[SevenNet-0 (machine-learned potential)] Bi2Mn2Sr (space group I4/mmm), pressurized to 0.5 GPa (remark: doubtful: it relaxed to a cell whose proportions differ from the given one's by over 8%): lowest ω_opt(Γ) (< 0 if imaginary) = 32.41 1/cm
[PET-OMAD-S (machine-learned potential)] Ag2S3Sc2Se (space group C2), (001)-plane biaxial strain: -1%: volume = 24 Å³/atom
[DFT (PBEsol)] Al2BNP2 (space group Cm): Voigt–Reuss–Hill shear modulus = 79.66 GPa, Young's modulus (Voigt–Reuss–Hill average) = 199.6 GPa, ν_H = 0.253, Vickers hardness (empirical model) = 12.03 GPa, longitudinal sound velocity v_l (polycrystalline) = 9.248 km s⁻¹, polycrystalline transverse sound velocity = 5.321 km s⁻¹
[DFT (PBEsol)] AsCl3Zn3 (space group Pm): Debye temperature from elastic constants = 212.2 K
[BLYP] Br5Li3Tl2 (space group C2/m), (001)-plane biaxial strain: +1%: computed smallest valence-to-conduction band gap at the same k-point = 3.502 eV
[GFN1-xTB (tight binding)] GeSi (space group P-6m2), (0001)-plane biaxial strain: +1%: energy difference ΔE with respect to the unstrained lattice = 2.292 meV/atom, average in-plane stress (tensile positive) = 1.550 GPa
[HLE16] O7Sc2SiSn (space group Cm) (remark: doubtful): hole eff. mass (directional harmonic avg.) = 4.367 m_e
[r2SCAN meta-GGA] Cd4PbS5 (space group I4/mmm): computed energy gap = 0.0 eV
[GAM] AlAuNb (space group P-6m2), in the HfAuAl lattice: lowest ω_opt(Γ) (< 0 if imaginary) = 75.21 1/cm
[DFT (PBEsol)] MgPd2Sb (space group Fm-3m): near-Fermi-level density of states (DOS, window half-width ≈ 0.2 eV) = 0.321 states/eV per atom, avg. Fermi velocity v_F = 7.966 10⁵ m/s
[GFN1-xTB (tight binding)] AlAs2Ga5P4 (space group P3m1), uniaxial strain ∥ [11-20]: +2%: volume = 24 Å³/atom
[DD-PBE0] Cl4Ir4O3S (space group P3m1): computed energy gap = 2.0 eV
[HSE06 hybrid DFT] N2Nb2OS (space group P-1): formation energy = -1.3 eV/atom
[optB88-vdW] TaRh2 (space group Cmmm): volume = 15 Å³/atom
[PET-OMAD-S (machine-learned potential)] Al2CdGaZn (space group I4mm) (remark: without LO-TO splitting): highest-frequency Γ mode without LO–TO splitting = 295 1/cm
[r2SCAN meta-GGA] Ba2GaPd (space group R3m): near-Fermi-level density of states (DOS, window half-width ≈ 0.2 eV) = 1.091 states/eV per atom, avg. Fermi velocity v_F = 2.756 10⁵ m/s